Simulation summary

4H-SiC (P63mc), C on Si's site next to Sc on Si's site, 4H polytype, charge -1, C1 symmetry | HSE06 at r2SCAN's lattice | ⟨d(C–C)⟩ over 2 C neighbors of the defect C (96-site cell, single k-point) 1.616 angstrom